Calculated properties

GaO$_{3}$V (P6$_{3}$/mmc, hexagonal), In-on-Ga substitution, 1 in 8 by r2SCAN0 => net spin magnetic moment per cell 16 Bohr magnetons, maximum site-projected spin moment 1.908 Bohr magnetons
β′-MoO3 (P21/c), In substituting for Mo (site 1 of 2), 1 in 8 by PBEsol+SOC (remark: doubtful) => net spin magnetic moment per cell 2.999 Bohr magnetons